Simulation summary

Q: What does r2SCAN+rVV10 give for an arsenic dangling bond backed by two Ga atoms and one As atom, near an Al2O3/GaAs(001) (As-terminated) interface (1.6 Å into the GaAs from interface 2, the lower As-terminated (001) face of GaAs against Al2O3, total charge 0, reaction: As• + NH3 → As-NH2 + H) (remark: one path at one site in one model; the released atom ends up bonded, not free; an end point may not be fully relaxed; the bonds that change differ from those named; more than one step, with one saddle converged; the path dips below its start; the reactants have a lower arrangement; not checked against measurements)?
A: The forward reaction barrier is 0.40 eV.

Task: estimate the r2SCAN+rVV10 result for a Si dangling bond (backed by three Si, a centre of the Pb family) near the interface of SiO2 on a Si(001) substrate (0.9 Å into the Si from interface 1, total charge 0, reaction: Si-Cl + H2O → Si-OH + HCl) (remark: one path at one site in one model; not checked against measurements).
Answer: forward reaction barrier 1.53 eV

Task: estimate the HISS result for a near-interface Si dangling bond with one Si–Si and two Si–O back bonds in a stack of SiO2 on Si0.75Ge0.25(110) coherently strained to Si (1.4 Å into the amorphous SiO2 from interface 1, total charge 0, reaction: Si-H + HCl → Si-Cl + H2) (remark: one path at one site in one model; not checked against measurements).
Answer: forward reaction barrier 1.47 eV

Task: estimate the r2SCAN+rVV10 result for threefold-coordinated Ge atom bonded to two Ge and one O, close to the GeO2/Ge(001) interface (0.9 Å into the Ge from interface 1, total charge 0, reaction: Ge• + NH3 → Ge-NH2 + H) (remark: one path at one site in one model; the bonds that change differ from those named; the released atom ends up bonded, not free; not checked against measurements).
Answer: forward reaction barrier 1.58 eV, reverse barrier 0.17 eV and energy change of the reaction (products minus reactants) 1.42 eV